hydroxylated α-cristobalite SiO2(101) (single silanols, 4.9 OH/nm²), C atom (in C8H17FeN2; bonded to 3 H and C; C-C 1.50 Å) of the adsorbed product of the step O-H* + Fe(iPr-amd)2 → O-Fe(iPr-amd)* + HiPr-amd (iPr-amd = N,N'-diisopropylacetamidinato), adsorbate coverage of 0.61 per nm² by PBEsol ΔSCF on r²SCAN+rVV10 geometries (remark: its lab check passed, but had no case like this; the product may have lower forms; less sure, as electrons probably drifted into a level that the hole pulls down) → C 1s binding energy (referenced to the vacuum level of the adsorbate-free surface, calibrated to one measured line) 290.75 eV
bare amorphous HfO2, C atom (in C3H9Si; bonded to 3 H and Si; C-Si 1.90 Å) of reacted SiMe3Cl (split into C3H9Si (on O) and Cl (on Hf)), coverage 0.84 per nm² by HSE06 ΔSCF on r²SCAN+rVV10 geometries (remark: its lab check passed, but had no case like this; one small patch, and a learned potential made the glass; other products may be lower) → C 1s binding energy (referenced to the vacuum level of the adsorbate-free surface, calibrated to one measured line) 289.62 eV